## Rh2CoSe6 (C2/m), (100) surface, 9.1 Å film
HSE06 results
computed energy gap: 0.0 eV